Q: What does DFT (r2SCAN) give for Be<sub>3</sub>ZnSe<sub>4</sub> [P-43m]?
A: The bulk modulus is 76 GPa.

Task: estimate the DFT (r2SCAN) result for PaMn3Ni2 [Amm2].
Answer: bulk modulus 114 GPa

Task: estimate the DFT (r2SCAN) result for Pd<sub>7</sub>CoNb [Imm2].
Answer: bulk modulus 191 GPa

Q: What does DFT (r2SCAN) give for Al<sub>3</sub>Be<sub>2</sub>BO<sub>8</sub> [P2<sub>1</sub>/m]?
A: The bulk modulus is 240 GPa.

Q: What does DFT (r2SCAN) give for Ta2Ru3 [C2/m]?
A: The bulk modulus is 280 GPa.

Task: estimate the DFT (r2SCAN) result for Al<sub>2</sub>CaO<sub>4</sub> [P2<sub>1</sub>/m].
Answer: bulk modulus 169 GPa

Task: estimate the DFT (r2SCAN) result for Pd<sub>5</sub>CoSiB [Pmc2<sub>1</sub>].
Answer: bulk modulus 181 GPa

Q: What does DFT (r2SCAN) give for AlGaMn<sub>2</sub> [I4/mmm]?
A: The bulk modulus is 102 GPa.